Simulation summary

With r²SCAN+rVV10, we obtain for Y2Te3 [Fddd, orthorhombic] an electron DOS effective mass of 0.94 m_0, an effective density of states in the conduction band at 300 K of 2.3e+19 per cm³, an energy separation to the next conduction band of 0.00 eV, an effective mass of holes of 0.50 m_0, an effective hole mass for density of states calculations of 0.84 m_0 and a hole effective density of states (Nv) at 300 K of 1.9e+19 per cm³.